Simulation summary

Task: estimate the DFT (LDA) result for Ni5 Pt3 in R3m, #160 (FM).
Answer: magnetic moment 0.49 μB/atom

Task: estimate the DFT-r2SCAN result for Ba5 Cd5 Zn1 in Amm2, #38.
Answer: cell parameter a 11.54 Å, b-axis lattice constant 6.285 Å, c-axis length 10.77 Å, density ρ 5.586 g/cc, average nearest-neighbor distance ⟨dNN⟩ 3.279 Å and shortest Zn–neighbor distance in the first coordination shell 2.837 Å